Simulation summary

We ran MS2 on a freestanding sheet of chromium silicon telluride and found that its ionization potential (IP) is 5.11 eV.
When a freestanding sheet of ordered Sn<sub>0.5</sub>Ge<sub>0.5</sub>Bi<sub>2</sub>Te<sub>4</sub> (uniaxial strain ε<sub>yy</sub> = +0.75%, y in-plane and ⊥ shortest lattice vector) is calculated with HSE06@PBE, the ionization potential (IP) is 5.20 eV.
When a sheet of Mo3Se5S is calculated with r²SCAN+rVV10 (remark: doubtful), the ionization potential (IP) is 5.76 eV.
We ran HSE06@PBE on a freestanding sheet of In<sub>6</sub>Se<sub>5</sub>S (under an in-plane biaxial strain of -2.4%) (remark: doubtful) and found that its ionization potential (IP) is 6.68 eV.
We ran r²SCAN on a freestanding sheet of InSb<sub>3</sub>Te<sub>6</sub> (remark: doubtful) and found that its ionization potential (IP) is 5.28 eV.
We ran PBE+SOC on a sheet of ZnGeCl6 and found that its ionization potential (IP) is 7.45 eV.
We ran PBE+D3 on a freestanding sheet of BiSbSe<sub>3</sub> and found that its ionization potential (IP) is 5.65 eV.
We ran PBE0@PBE on a sheet of WS2 and found that its ionization potential (IP) is 6.30 eV.
We ran r²SCAN on a freestanding sheet of ordered In<sub>0.75</sub>Ga<sub>0.25</sub>S (under an in-plane biaxial strain of -1%) (remark: doubtful) and found that its ionization potential (IP) is 6.76 eV.
We ran HSE06@PBE on a freestanding sheet of Pt<sub>3</sub>GeSe<sub>4</sub> (remark: doubtful: the step to a band edge, which was taken from another method's bands, may not hold here) and found that its ionization potential (IP) is 6.11 eV.
When a sheet of Mo2SSe3 (-1.5% biaxial strain in its plane) is calculated with r²SCAN (remark: doubtful), the ionization potential (IP) is 5.78 eV.
We ran r²SCAN on a freestanding sheet of Ge<sub>2</sub>BiSb<sub>3</sub>Te<sub>8</sub> (under an in-plane biaxial strain of +1.5%) (remark: doubtful) and found that its ionization potential (IP) is 4.77 eV.
When a sheet of SbInSe2Te is calculated with PBE (remark: doubtful), the ionization potential (IP) is 4.61 eV.
When a sheet of In5SbSe9 is calculated with LAK (remark: doubtful), the ionization potential (IP) is 5.74 eV.
We ran HSE06@PBE on a freestanding sheet of SnBiSbSe<sub>4</sub> (remark: doubtful) and found that its ionization potential (IP) is 5.67 eV.
We ran HSE06@PBE on a 2D sheet of GeBiSbTe4 (remark: doubtful) and found that its ionization potential (IP) is 4.66 eV.